Relaxed structures from a DFT study of As on Al's site at the As core of the perfect 60° dislocation in AlAs (F-43m)

They can include metastable forms and reference structures, such as a clean host or a free molecule. Learned potentials proposed many of the starting structures, and made any amorphous part.

The defect in the dipole's cell (Al287As289), relaxed in r2SCAN:
576
Lattice="18.933 -19.7561 -0.9002 22.6942 19.7561 0.4501 0 0 16.0645" pbc="T T T"
As 24.819 -0.433 -0.264
As 23.018 -3.706 -0.013
Al 18.325 -2.872 -0.024
Al 25.326 -2.866 -0.01
As 20.883 -6.996 0.148
Al 23.19 -6.171 0.122
As 16.082 -3.742 0.074
As 20.694 -16.886 0.202
Al 23.086 -16.074 0.173
As 23.225 -13.594 0.22
Al 25.577 -12.77 0.24
As 25.625 -10.275 0.217
Al 20.947 -9.462 0.213
As 27.971 -6.911 0.181
Al 16.263 -6.187 0.22
Al 30.308 -5.985 0.241
As 30.353 -3.419 0.152
Al 16.149 -16.053 0.269
As 16.298 -13.597 0.329
Al 18.605 -12.753 0.262
As 18.639 -10.292 0.264
Al 27.966 -9.432 0.252
As 11.086 -0.598 0.296
Al 14.071 -9.484 0.388
As 14.004 -7.056 0.394
Al 11.601 -2.989 0.395
As 11.782 -10.297 0.516
Al 32.894 -2.757 0.45
Al 9.447 -6.348 0.616
As 40.467 -0.441 0.615
Al 35.971 0.44 0.649
As 7.139 -7.073 0.737
As 9.414 -3.952 0.725
As 33.578 -0.362 0.709
As 36.532 2.859 0.786
Al 5.156 -2.861 0.874
Al 34.494 7.047 0.904
Al 32.196 3.945 0.953
As 32.178 6.345 1.007
As 5.754 -0.447 1.061
Al 1.212 0.439 1.052
Al 8.194 0.379 1.051
As 8.88 2.781 1.13
As 29.933 3.114 1.066
Al 29.849 10.274 1.112
As 11.344 6.028 1.234
Al 27.587 7.074 1.178
As 13.677 9.467 1.243
As 27.546 9.495 1.203
Al 11.379 3.483 1.256
As 25.333 6.183 1.3
Al 13.675 6.947 1.299
As 20.684 9.448 1.331
Al 16.023 10.283 1.31
Al 22.991 10.286 1.299
As 23.041 12.744 1.33
As 16.084 12.77 1.313
Al 25.347 13.598 1.285
As 16.266 2.853 1.439
Al 25.462 3.739 1.36
As 18.421 6.158 1.372
Al 20.729 6.986 1.36
Al 18.442 13.57 1.354
As 18.641 16.035 1.416
As 25.525 16.051 1.366
Al 21.015 16.883 1.422
As 14.405 -0.508 1.549
As 23.22 2.857 1.461
Al 18.572 3.692 1.462
Al 16.657 0.4 1.635
As 21.354 -0.439 1.72
As 28.264 -0.365 1.73
Al 23.618 0.42 1.704
As 19.512 -3.715 2.006
As 26.616 -3.652 2.04
Al 21.792 -2.878 1.966
Al 30.255 0.919 2.005
As 24.401 -6.976 2.145
Al 19.704 -6.173 2.149
Al 14.9 -2.905 2.057
Al 28.96 -2.762 2.092
Al 19.575 -16.044 2.219
Al 22.071 -12.761 2.231
As 22.115 -10.287 2.22
Al 24.44 -9.456 2.215
As 17.42 -7.011 2.228
Al 26.726 -6.133 2.167
As 17.236 -16.904 2.263
As 19.738 -13.582 2.262
As 29.126 -10.318 2.275
Al 17.496 -9.462 2.278
As 31.479 -6.884 2.275
Al 15.2 -12.74 2.35
As 15.208 -10.3 2.382
Al 12.853 -6.251 2.413
Al 33.86 -6.134 2.416
As 12.712 -3.828 2.395
Al 10.629 -9.517 2.541
As 34.025 -3.652 2.466
Al 36.461 -2.864 2.527
As 10.591 -7.11 2.601
As 37.023 -0.439 2.646
Al 39.4 0.423 2.63
Al 6.045 -6.224 2.762
Al 8.423 -3.096 2.793
Al 32.657 0.698 2.755
Al 35.529 3.789 2.813
As 6.117 -3.791 2.867
As 33.237 3.064 2.933
As 35.598 6.216 2.893
As 2.3 -0.418 3.05
Al 31.04 7.105 3.037
As 8.985 -0.718 3.083
Al 4.688 0.426 3.072
As 5.261 2.857 3.106
Al 7.69 3.63 3.138
Al 28.782 3.903 3.103
As 31.002 9.511 3.099
As 7.797 6.124 3.157
As 28.747 6.311 3.168
Al 10.168 6.91 3.224
Al 12.51 10.339 3.233
Al 26.413 10.309 3.225
As 12.672 2.747 3.303
As 14.891 6.139 3.329
Al 24.179 7.007 3.313
As 17.195 9.451 3.325
As 24.128 9.457 3.3
Al 19.525 10.272 3.339
As 26.436 12.746 3.279
Al 21.919 13.578 3.348
As 26.614 2.905 3.37
Al 14.999 3.652 3.405
As 21.896 6.159 3.372
Al 17.222 6.973 3.366
As 19.589 12.739 3.356
As 22.124 16.037 3.414
Al 24.464 16.91 3.389
Al 13.129 0.286 3.465
As 19.774 2.86 3.491
Al 22.053 3.703 3.458
As 17.873 -0.438 3.691
Al 20.146 0.412 3.691
Al 27.045 0.493 3.693
As 24.82 -0.433 3.751
As 23.018 -3.707 4.002
Al 18.318 -2.873 3.99
Al 25.326 -2.866 4.005
Al 23.189 -6.172 4.138
As 16.073 -3.74 4.086
As 20.68 -16.882 4.226
Al 23.057 -16.051 4.22
As 23.217 -13.58 4.246
As 25.624 -10.28 4.232
Al 20.949 -9.467 4.229
As 20.884 -7 4.164
As 27.97 -6.917 4.196
Al 16.26 -6.185 4.235
As 30.351 -3.423 4.166
Al 16.154 -16.053 4.285
As 16.3 -13.597 4.344
Al 18.608 -12.755 4.279
Al 25.574 -12.776 4.259
As 18.64 -10.294 4.28
Al 27.964 -9.44 4.267
Al 30.306 -5.99 4.255
As 11.09 -0.625 4.346
Al 14.069 -9.48 4.402
As 13.999 -7.05 4.407
Al 11.604 -3.004 4.432
As 11.779 -10.29 4.529
Al 32.89 -2.759 4.465
Al 9.451 -6.362 4.642
As 40.478 -0.439 4.626
As 7.137 -7.064 4.747
As 33.573 -0.362 4.724
Al 35.966 0.441 4.662
As 9.428 -3.976 4.771
As 36.536 2.858 4.8
Al 5.154 -2.849 4.9
Al 34.494 7.052 4.919
Al 32.197 3.944 4.968
As 32.179 6.343 5.022
As 5.745 -0.437 5.094
Al 8.189 0.345 5.101
Al 1.227 0.439 5.065
As 29.934 3.112 5.082
Al 29.846 10.281 5.124
As 8.863 2.761 5.154
Al 27.588 7.077 5.192
As 27.545 9.499 5.217
Al 11.362 3.471 5.277
As 11.337 6.018 5.253
As 25.334 6.185 5.315
Al 13.668 6.939 5.317
As 20.683 9.448 5.346
As 13.675 9.46 5.259
Al 16.021 10.279 5.326
Al 22.99 10.288 5.315
As 23.042 12.746 5.346
As 16.085 12.767 5.328
Al 25.348 13.603 5.303
As 16.253 2.847 5.449
Al 25.464 3.74 5.376
As 18.416 6.155 5.385
Al 20.725 6.985 5.375
Al 18.445 13.57 5.367
As 18.649 16.036 5.428
As 25.526 16.057 5.386
Al 21.027 16.884 5.431
As 23.223 2.858 5.476
Al 18.563 3.688 5.475
As 14.39 -0.515 5.575
As 21.354 -0.44 5.735
As 28.265 -0.365 5.746
Al 16.644 0.394 5.655
Al 23.618 0.421 5.719
As 19.511 -3.716 6.018
Al 21.791 -2.879 5.98
Al 30.256 0.919 6.024
As 26.616 -3.652 6.055
Al 14.9 -2.908 6.078
Al 28.961 -2.762 6.107
Al 19.575 -16.043 6.248
As 22.115 -10.286 6.242
Al 24.44 -9.457 6.231
As 17.42 -7.011 6.241
As 24.4 -6.977 6.16
Al 19.703 -6.173 6.163
Al 26.726 -6.133 6.181
As 17.236 -16.904 6.283
As 19.738 -13.581 6.283
Al 22.071 -12.76 6.263
As 29.126 -10.319 6.292
Al 17.496 -9.463 6.292
As 31.478 -6.884 6.29
Al 15.201 -12.741 6.364
As 15.208 -10.302 6.393
Al 12.854 -6.258 6.434
Al 33.86 -6.134 6.429
As 12.718 -3.839 6.425
As 34.024 -3.652 6.478
Al 36.46 -2.864 6.536
Al 10.63 -9.521 6.561
As 10.591 -7.115 6.629
Al 39.395 0.424 6.638
As 37.02 -0.439 6.656
Al 6.045 -6.223 6.777
Al 8.424 -3.095 6.827
Al 32.658 0.698 6.772
Al 35.529 3.788 6.826
As 6.118 -3.79 6.886
As 33.237 3.063 6.948
As 35.599 6.216 6.905
Al 31.039 7.103 7.05
As 2.293 -0.417 7.072
Al 4.68 0.431 7.101
As 5.259 2.86 7.132
Al 28.783 3.902 7.118
As 31.002 9.509 7.109
As 8.977 -0.716 7.156
Al 7.687 3.63 7.162
As 7.796 6.124 7.176
As 28.747 6.31 7.181
Al 10.167 6.909 7.243
Al 12.509 10.338 7.248
Al 26.413 10.309 7.241
As 12.665 2.739 7.32
As 14.889 6.134 7.346
Al 24.179 7.007 7.327
As 17.194 9.448 7.341
As 24.128 9.457 7.315
As 26.436 12.746 7.295
As 26.614 2.904 7.385
Al 14.995 3.646 7.42
As 21.896 6.159 7.385
Al 17.22 6.97 7.382
Al 19.524 10.271 7.354
As 19.588 12.738 7.372
Al 21.918 13.578 7.363
As 22.12 16.036 7.43
Al 24.459 16.91 7.408
Al 13.109 0.275 7.497
As 19.775 2.859 7.501
Al 22.054 3.703 7.471
As 17.877 -0.44 7.703
Al 20.148 0.412 7.705
Al 27.045 0.492 7.709
As 24.82 -0.434 7.766
As 23.018 -3.707 8.017
Al 18.324 -2.874 8.005
Al 25.326 -2.867 8.021
As 16.081 -3.743 8.101
As 20.692 -16.886 8.25
As 25.625 -10.276 8.247
Al 20.946 -9.462 8.246
As 20.882 -6.997 8.18
As 27.971 -6.912 8.21
Al 23.189 -6.172 8.153
As 30.353 -3.42 8.181
Al 16.149 -16.053 8.302
Al 23.085 -16.071 8.269
As 23.223 -13.592 8.273
Al 18.605 -12.753 8.298
Al 25.576 -12.771 8.28
As 18.638 -10.293 8.296
Al 27.965 -9.433 8.281
Al 16.264 -6.188 8.25
Al 30.307 -5.986 8.27
As 16.298 -13.597 8.36
Al 14.073 -9.49 8.417
As 14.007 -7.063 8.42
As 11.079 -0.637 8.424
As 11.783 -10.3 8.544
Al 11.599 -3.017 8.458
Al 32.894 -2.758 8.48
As 40.457 -0.442 8.637
Al 9.447 -6.358 8.667
As 33.578 -0.362 8.74
Al 35.971 0.44 8.677
As 7.138 -7.078 8.755
As 9.414 -3.967 8.815
As 36.532 2.859 8.816
Al 5.147 -2.86 8.92
Al 34.495 7.044 8.934
Al 32.196 3.944 8.983
As 32.177 6.343 9.038
As 5.73 -0.444 9.121
Al 1.196 0.442 9.075
As 29.933 3.113 9.097
Al 29.848 10.269 9.136
Al 8.159 0.374 9.157
As 8.871 2.775 9.179
Al 27.586 7.072 9.207
As 27.545 9.493 9.23
Al 11.374 3.478 9.301
As 11.341 6.024 9.271
As 25.332 6.182 9.329
Al 13.672 6.943 9.335
As 13.676 9.464 9.274
Al 16.022 10.281 9.341
Al 22.99 10.285 9.331
As 16.083 12.768 9.342
Al 25.345 13.597 9.319
Al 25.462 3.738 9.391
As 18.42 6.156 9.399
Al 20.728 6.984 9.389
As 20.683 9.447 9.36
As 23.039 12.743 9.362
Al 18.44 13.569 9.381
As 18.637 16.034 9.44
As 25.519 16.05 9.402
Al 21.01 16.882 9.441
As 16.265 2.849 9.458
As 23.221 2.856 9.492
Al 18.571 3.689 9.486
As 14.403 -0.516 9.587
Al 16.654 0.396 9.668
Al 23.618 0.42 9.735
As 21.355 -0.44 9.75
As 28.265 -0.365 9.762
As 19.512 -3.715 10.036
Al 21.793 -2.879 9.996
Al 30.257 0.918 10.036
As 26.617 -3.651 10.071
Al 14.91 -2.91 10.091
Al 28.961 -2.761 10.123
Al 24.441 -9.455 10.246
As 24.401 -6.975 10.176
Al 19.704 -6.172 10.18
Al 26.727 -6.132 10.197
As 17.233 -16.905 10.298
Al 19.571 -16.044 10.261
As 19.737 -13.581 10.298
Al 22.07 -12.755 10.276
As 22.114 -10.282 10.256
As 29.131 -10.3 10.305
Al 17.495 -9.463 10.31
As 17.421 -7.012 10.259
As 31.481 -6.874 10.305
Al 15.2 -12.742 10.382
As 15.208 -10.303 10.413
Al 12.862 -6.275 10.447
Al 33.864 -6.128 10.446
As 12.738 -3.86 10.428
As 34.027 -3.648 10.496
Al 10.631 -9.535 10.574
As 10.599 -7.132 10.637
Al 36.462 -2.862 10.556
As 37.022 -0.438 10.676
Al 39.398 0.423 10.659
Al 6.046 -6.248 10.784
Al 32.658 0.697 10.787
Al 35.528 3.787 10.844
As 6.105 -3.824 10.897
Al 8.398 -3.075 10.873
As 35.598 6.214 10.924
As 33.235 3.064 10.965
As 2.245 -0.427 11.075
Al 4.626 0.394 11.117
Al 28.782 3.901 11.134
Al 31.038 7.101 11.067
As 30.999 9.508 11.127
As 9.023 -0.67 11.23
As 5.311 2.821 11.173
Al 7.768 3.648 11.225
As 7.808 6.142 11.193
As 28.745 6.308 11.198
As 12.701 2.761 11.333
Al 10.181 6.932 11.26
Al 24.177 7.001 11.342
As 24.124 9.449 11.33
Al 26.411 10.298 11.254
Al 12.516 10.353 11.262
As 26.432 12.731 11.309
As 26.613 2.904 11.401
Al 15.018 3.657 11.428
As 14.903 6.146 11.36
As 21.894 6.156 11.401
Al 17.229 6.976 11.395
As 17.198 9.453 11.356
Al 19.525 10.271 11.368
As 19.581 12.737 11.386
Al 21.908 13.572 11.376
As 22.096 16.031 11.439
Al 24.429 16.898 11.414
Al 13.129 0.293 11.502
As 19.773 2.859 11.519
Al 22.052 3.701 11.487
As 17.879 -0.439 11.72
Al 20.15 0.412 11.721
Al 27.046 0.492 11.725
As 24.82 -0.434 11.783
As 23.019 -3.706 12.034
Al 18.325 -2.873 12.023
Al 25.327 -2.866 12.037
As 16.083 -3.743 12.119
As 20.883 -6.996 12.196
As 27.972 -6.91 12.228
Al 23.19 -6.171 12.17
As 30.353 -3.419 12.199
As 20.689 -16.885 12.258
Al 16.149 -16.054 12.318
Al 23.078 -16.065 12.254
As 23.225 -13.586 12.28
Al 18.604 -12.753 12.313
Al 25.579 -12.766 12.292
As 18.639 -10.292 12.313
As 25.626 -10.272 12.264
Al 20.946 -9.461 12.262
Al 27.967 -9.43 12.299
Al 16.264 -6.188 12.267
Al 30.308 -5.984 12.287
As 16.297 -13.597 12.377
Al 14.072 -9.489 12.437
As 14.007 -7.061 12.443
Al 11.633 -3.014 12.448
Al 32.894 -2.757 12.498
As 11.138 -0.633 12.465
As 11.782 -10.299 12.563
Al 9.452 -6.382 12.668
As 40.466 -0.44 12.661
Al 35.97 0.44 12.696
As 7.136 -7.075 12.777
As 9.456 -3.995 12.791
As 33.576 -0.361 12.757
As 36.531 2.858 12.834
Al 5.005 -3.026 12.916
Al 32.196 3.944 13
Al 34.494 7.044 12.952
As 5.513 -0.686 13.086
Al 1.208 0.44 13.101
As 7.888 0.463 13.143
As 29.933 3.113 13.115
As 32.177 6.343 13.055
As 9.083 2.895 13.195
Al 27.586 7.073 13.224
As 27.544 9.493 13.249
Al 29.846 10.271 13.156
Al 11.468 3.604 13.311
As 11.402 6.118 13.284
As 25.332 6.182 13.347
Al 13.714 7 13.349
As 13.698 9.506 13.29
Al 22.974 10.26 13.347
Al 25.303 13.532 13.333
Al 25.462 3.738 13.408
As 18.415 6.152 13.418
Al 20.722 6.975 13.407
As 20.67 9.434 13.378
Al 16.04 10.303 13.357
As 23.003 12.708 13.378
As 16.093 12.785 13.36
Al 18.449 13.578 13.4
As 25.403 15.962 13.415
As 16.26 2.851 13.482
As 23.22 2.857 13.509
Al 18.567 3.687 13.506
As 18.645 16.041 13.461
Al 21.019 16.884 13.465
As 14.411 -0.518 13.599
Al 16.659 0.399 13.685
As 21.355 -0.439 13.767
As 28.264 -0.364 13.779
Al 23.619 0.42 13.752
Al 21.793 -2.878 14.014
As 19.513 -3.715 14.054
As 26.617 -3.651 14.088
Al 14.913 -2.91 14.111
Al 28.961 -2.761 14.14
Al 30.255 0.919 14.057
As 24.401 -6.975 14.193
Al 19.704 -6.171 14.197
Al 26.727 -6.132 14.215
As 17.233 -16.904 14.314
Al 19.571 -16.044 14.272
As 19.737 -13.581 14.312
Al 22.07 -12.755 14.285
As 22.114 -10.282 14.271
As 29.132 -10.299 14.326
Al 17.495 -9.462 14.326
Al 24.441 -9.454 14.264
As 17.421 -7.011 14.276
As 31.482 -6.873 14.324
Al 15.2 -12.741 14.399
As 15.208 -10.302 14.431
Al 12.858 -6.263 14.466
Al 33.864 -6.128 14.464
As 12.732 -3.844 14.45
As 34.028 -3.647 14.514
Al 10.631 -9.528 14.593
Al 36.463 -2.862 14.575
As 10.596 -7.124 14.656
As 37.022 -0.438 14.694
Al 39.399 0.423 14.679
Al 6.044 -6.249 14.815
Al 8.398 -3.106 14.795
Al 32.658 0.697 14.806
As 6.099 -3.824 14.903
Al 35.528 3.787 14.861
As 35.598 6.214 14.941
As 33.235 3.064 14.982
As 8.961 -0.707 15.079
As 2.271 -0.427 15.105
Al 4.668 0.383 15.1
As 5.315 2.819 15.129
Al 7.768 3.652 15.145
Al 31.038 7.104 15.084
As 31 9.51 15.145
Al 28.781 3.903 15.151
As 7.81 6.144 15.206
As 28.746 6.31 15.215
Al 10.183 6.933 15.271
As 24.124 9.449 15.348
Al 26.411 10.297 15.276
Al 12.517 10.353 15.282
As 26.43 12.73 15.326
As 12.706 2.772 15.354
As 26.613 2.905 15.418
As 14.905 6.153 15.379
As 21.894 6.156 15.419
Al 17.231 6.979 15.417
Al 24.177 7.001 15.361
As 17.199 9.456 15.374
Al 19.526 10.272 15.389
As 19.583 12.739 15.407
Al 21.911 13.573 15.4
Al 24.436 16.9 15.448
Al 13.145 0.307 15.506
As 19.773 2.86 15.537
Al 15.022 3.666 15.462
Al 22.052 3.701 15.505
As 22.102 16.032 15.469
As 17.88 -0.439 15.737
Al 20.151 0.413 15.738
Al 27.045 0.493 15.742
